Computed values

MACE-MPA-0 (machine-learned potential) predicts that a sheet of TaMo3S8 (remark: doubtful: the cell and its end members may not have kept one structure) has a ΔE_mix vs. isostructural 2D MoS2 and 2D TaS2 of 11.22 meV per atom.
MACE-MPA-0 (machine-learned potential) predicts that a sheet of TaMoS4 (remark: doubtful: the cell and its end members may not have kept one structure) has a ΔE_mix vs. isostructural 2D MoS2 and 2D TaS2 of 7.429 meV per atom.